Simulation summary

Task: estimate the harmonic transition-state theory on optB88-vdW//rev-vdW-DF2 result for C<sub>2</sub>H<sub>6</sub>_ads → 2 CH<sub>3</sub>_ads on PtSi(011) (Si-term., b < a < c) (remark: the same calculation in rev-vdW-DF2 missed its lab check on barriers).
Answer: log10 of the forward rate constant in s⁻¹ (200 °C) -7.6, log10 of the forward rate constant in s⁻¹ (300 °C) -4.1, log10 of the forward rate constant in s⁻¹ (400 °C) -1.6, log10 of the backward rate constant in s⁻¹ (300 °C, per site at unit coverages) -17.0 and log10 of the reaction probability per collision from the gas (300 °C) -15.4

Task: estimate the RPBE on rescaled rev-vdW-DF2 geometries result for P substituting for one Co atom 4.0 Å beneath the (0001) surface of ferromagnetic Co (remark: the same calculation in rev-vdW-DF2 missed its lab check on pure metals).
Answer: substitution energy (P taken from gaseous PH3 minus 3/2 H2, Co returned to ferromagnetic solid Co) -0.29 eV

Q: What does rev-vdW-DF2//r²SCAN+rVV10 give for the reaction Mo(MeCp)(CO)2(NO) → O* + C8H7MoNO2* (Mo(MeCp)(CO)2(NO) = dicarbonyl(methylcyclopentadienyl)(nitrosyl)molybdenum) at a full inhibitor layer of butanethiol (bound by BuSH → C4H9S* + ½ H2; 5.6 per nm²), less one molecule per cell, on clean TiN(100) surface (1.78 nm² surface unit cell) (remark: not checked against measurements; an unconfirmed saddle; the reference layer relaxed to a lower form)?
A: The transition-state energy (relative to the separated reactants) is 1.82 eV, the activation barrier (from the adsorbed state) is 2.30 eV and the shift of the transition-state energy by the inhibitor (inhibited less uninhibited surface, each at its best site) is 3.57 eV.

Q: What does DFT (LDA) give for perovskite-phase SrSnO<sub>3</sub> (single-domain (001) film, 0% biaxial epitaxial strain, Pnma, a<sub>pc</sub> ≤ b<sub>pc</sub>, at 0 K and constant strain) (remark: not checked against measurements)?
A: The mean static permittivity is 16.1, the static permittivity normal to the film is 15.7, the static permittivity along a is 15.6, the static permittivity along b is 17.0 and the static permittivity along c is 15.7.

Task: estimate the RPBE//rev-vdW-DF2 result for the surface reaction MoO<sub>2</sub>(NH<sub>3</sub>)(ads) → MoO(NH<sub>3</sub>)(ads) + O(ads) on the Mo/N-terminated (001) plane of β-Mo<sub>2</sub>N (remark: this method puts whole depositions too far uphill).
Answer: reaction energy (each species adsorbed separately) 1.36 eV

Q: What does a mean-field microkinetic model on rev-vdW-DF2 (worse than guessing on published processes) give for thermal ALD of CuAl2 on Al-terminated θ-CuAl2(001) from Cu(hfac)2, then Al(CH3)3, then H2 (doses: 10 Pa for 2 s then 100 Pa for 10 s then 100 Pa for 10 s, with 5 s purges, hfac: hexafluoroacetylacetonate) (remark: this model missed its lab check; the precursor already loosens a ligand as it lands; the model has no sink for the precursor's carbon, so any that stays limits growth; saturation is unsure, as dense layers rebuild the surface; no growth of CuAl2, with solid C favoured; that may be false, as this functional puts deposition too far uphill; not yet steady)?
A: The net Al growth per cycle (200 °C) is -0.0094 atoms/nm² and the net Cu growth per cycle (200 °C) is 0.00 atoms/nm².

Q: What does DFT-HSE06 give for an interstitial H atom paired with a native O interstitial in monoclinic indium gallium zinc oxide InGaZnO<sub>4</sub> (space group P2/m, No. 10) (Ga and Zn ordered in rows, charge 0, spin 1/2, about C1 symmetry, nucleus: Ga with 5 O at 1.84 to 2.17 Å, 3.58 Å from the atom with the most spin) (remark: this charge is never the stable one; the isotropic part lacks core polarization)?
A: The isotropic ⁶⁹Ga hyperfine coupling a is -19.4 MHz and the axial ⁶⁹Ga hyperfine coupling b (A∥ = a + 2b) is 2.14 MHz.

Task: estimate the DD-r²SCAN result for a vacant O site paired with an interstitial H atom in beta-Ga<sub>2</sub>O<sub>3</sub> (space group C2/m, No. 12) (O site with 3 Ga ligands, mean bond length 1.91 Å, net spin moment 1 μB when the charge is +2 and 0 μB when it is +1, metastable geometry at charge +1) (remark: one charge is never the lowest (negative U); the pair isn't bound at some charges; such values missed their lab check).
Answer: vertical emission energy if radiative (electron capture at charge +2) 1.22 eV and vertical photoionization energy (electron release from charge +1) 3.92 eV

Task: estimate the LAK on r²SCAN geometries result for an O atom (bonded to 1 In and 2 Zn at 1.82 to 2.06 Å) in non-crystalline In–Ga–Zn oxide with [In]:[Ga]:[Zn] = 4:1:1 (quenched, defect-free, sample ID 2) (remark: such values missed their lab check; a learned potential made the glass).
Answer: quadrupole coupling C_Q of ¹⁷O 3.40 MHz

Q: What does r²SCAN+rVV10 give for wurtzite AlN doped with 50% Lu on the cation sites (0 GPa, Al<sub>24</sub>Lu<sub>24</sub>N<sub>48</sub> quasirandom supercell, single configuration)?
A: The effective coordination number of Al is 3.9, the mean bond length of Al is 1.922 Å, the effective coordination number of Lu is 4.1, the mean bond length of Lu is 2.187 Å, the effective coordination number of N is 3.5 and the mean bond length of N is 2.012 Å.

Q: What does B3LYP-D4/C-PCM with 12 explicit outer waters give for the C<sub>5</sub>H<sub>7</sub>NO<sub>4</sub>²⁻ anion in an aqueous medium (singlet; ligand, in any protonation state: L-glutamate)?
A: The mean number of hydrogen bonds donated to the outer waters is 0.7 and the mean number of hydrogen bonds accepted from the outer waters is 9.7.

Task: estimate the HSE06 on r²SCAN geometries result for a Ga atom (bonded to 4 O; 2.35 Å from the defect) at an O vacancy holding two H (charge +2; as one H on metal and a hydroxyl; the missing O was bonded to 1 Ga and 3 Zn; nearest metals Zn at 1.8 Å, Zn at 1.9 Å, Zn at 2.1 Å, Ga at 2.4 Å and In at 3.4 Å) in amorphous In-Ga-Zn oxide (In:Ga:Zn = 1:2:1) (remark: such values missed their lab check; a learned potential made the glass).
Answer: quadrupole coupling C_Q of ⁷¹Ga 13.1 MHz

Q: What does rev-vdW-DF2 on r²SCAN+rVV10 geometries give for the reaction Al-N + NH3 → Al-NH2 + H-N of one molecule with one Al-N bond in amorphous AlN (at one 1.86 Å bond picked for a low product, with the attacked Al bonded to 4 N, and the leaving N to 4 Al at angles of 94°, 101° and 139° to the bond) (remark: not checked against measurements; a learned potential made the glass; other bonds change too; the search is unsure in glasses with a metal; includes a lasting rearrangement of the glass)?
A: The energy of the molecule beside the bond before it reacts (relative to the free gas and the empty glass) is 1.08 eV.

Q: What does optB88-vdW//rev-vdW-DF2 give for H* on Rh(111) with 11.9 pre-adsorbed F* per nm² (1.01 nm² surface supercell) (remark: the same calculation in rev-vdW-DF2 missed its lab check on clean surfaces)?
A: The formation energy (against H2(g)) is 0.24 eV and the change in adsorption energy from the clean surface (positive if weaker) is 0.70 eV.

Task: estimate the ωB97M-V//PBE0-D3(BJ) result for the gas-phase reaction GeCl3(Me-amd) → GeCl2(Me-amd) + Cl (Me-amd: N,N'-dimethylacetamidinato).
Answer: bond dissociation enthalpy at 298 K 366.2 kJ/mol, Gibbs energy of reaction at 298 K and 1 bar 320 kJ/mol, Gibbs energy of reaction at 500 K and 1 bar 289 kJ/mol and Gibbs energy of reaction at 700 K and 1 bar 259 kJ/mol

Q: What does B2GP-PLYP-D3(BJ)//ωB97X-D3(BJ) give for the gas-phase dissociative ionization e⁻ + MoCpH(CO)2 → MoCpH(CO) + CO⁺ + 2 e⁻ (remark: not checked against measurements; a ground state's spin is unsure)?
A: The thermochemical threshold energy at 0 K is 16.21 eV.

Q: What does HSE06-D3(BJ)//r²SCAN+rVV10 with a CCSD(T) cluster correction give for the reaction H(g) + Br* → HBr(g) (abstraction by a radical) at a surface Ge atom on Br-covered Ge(111) (surface cell area 1.25 nm²) (remark: r2SCAN+rVV10 missed its lab check on barriers; no saddle was found)?
A: The overall barrier (largest rise from any state to a later one, desorption included) is 0.36 eV.

Q: What does transition-state theory on optB88-vdW//r²SCAN+rVV10 give for the reaction MeSH → CH3S* + H* (MeSH = methanethiol) on bare Ru(0001) (1.01 nm² cell, gas at 10 Pa) (remark: r2SCAN+rVV10 missed its lab check on sticking probabilities; with estimated vibrations)?
A: The log10 of the net rate per site in s⁻¹, ignoring competing reactions (150 °C) is 4.6, the log10 of the net rate per site in s⁻¹, ignoring competing reactions (250 °C) is 4.5, the log10 of the net rate per site in s⁻¹, ignoring competing reactions (350 °C) is 4.5 and the log10 of the net rate per site in s⁻¹, ignoring competing reactions (450 °C) is 4.5.

Q: What does DD-PBE0 give for an O vacancy holding two H in amorphous In-Zn oxide (In:Zn = 2:1) (remark: a learned potential made the glass; not checked against measurements; in r2SCAN it would probably ionise first at some sites)?
A: The standard deviation over sites of the lowest single-hop barrier (charge 0, H moves among the metals) is 0.50 eV.

Q: What does RPBE//rev-vdW-DF2 give for cyclo[CH<sub>2</sub>CH<sub>2</sub>CH<sub>2</sub>CHCH]* → cyclo[CH<sub>2</sub>CH<sub>2</sub>CHCHCH]* + H* on the Al-terminated (110) surface of Al<sub>3</sub>Ta (remark: not checked against measurements)?
A: The reaction energy (each species adsorbed separately) is 0.25 eV.

Q: What does r²SCAN+rVV10 give for the removal of one surface atom as TiCl4(g) on anatase TiO<sub>2</sub>(101) following replacement of oxygen by chlorine on the bare surface, 5.2 O/nm² removed and 2 Cl added per O (surface unit cell of 1.16 nm²) (remark: not checked against measurements; an upper bound)?
A: The removal energy (at the easiest site found, with any ligands taken from the surface) is 2.00 eV.

Task: estimate the r²SCAN+rVV10 result for the band of the antisymmetric Si-H stretch of SiH3 bonded to N (one mode per cell) at the reacting site after the step N-H* + SiH3(NiPr2) → N-SiH3* + HNiPr2 on β-Si<sub>3</sub>N<sub>4</sub>(0001) (NH<sub>2</sub>: 6.0 nm⁻², NH: 6.0 nm⁻²) (1.5 nm² supercell) (remark: the product may have lower forms).
Answer: mean length of the stretching bonds 1.492 Å and Cartesian force constant between the bond's two atoms (along the bond) 15.5 eV/Å²

Task: estimate the DFT (LDA) result for an antiparallel bilayer of ZrSe2 on GaSe in AbbA BaC stacking (sites lettered from the bottom, anions in capitals, strained to a common lattice) (remark: not checked against measurements).
Answer: calculated band gap 0.23 eV

Task: estimate the r²SCAN-D4/SMD//B3LYP-D4 result for aqueous-phase oxidative attack of H<sub>2</sub>O<sub>2</sub> on the Ge–Ge bond of a GeH<sub>2</sub>F-GeH<sub>3</sub> cluster representing germanium (3 extra explicit H2O, [etchant] = 1 M, multistep oxidation pathway) (remark: this method missed its lab check; ωB97M-V's barriers for Ge and SiGe are far above those from measured etch rates).
Answer: Gibbs energy barrier at 25 °C (largest rise from the reactants or any minimum reached first) 81.8 kJ/mol and log10 of the Eyring rate per bond in s⁻¹ (25 °C, 1 mol/L of etchant) -1.5